Simulation summary

| compound | space group | case | theory | remark | result |
|---|---|---|---|---|---|
| BN | F-43m | C on B's site next to Si on B's site, charge +1, spin 1/2, about Cs symmetry | DD-PBE0 on HSE06 geometries | this charge is never the stable one | total net spin on boron atoms 0.16 electrons; total net spin on carbon atoms 0.61 electrons; total net spin on nitrogen atoms 0.22 electrons; total net spin on silicon atoms 0.01 electrons |
| diamond (C) | - | sulfur–boron defect pair (S(C)–B(C)), q = 0, S = 1/2, approximate Cs symmetry | r2SCAN on HSE06 geometries | - | total net spin on boron atoms 0.00 electrons; total net spin on carbon atoms 0.66 electrons; total net spin on sulfur atoms 0.33 electrons |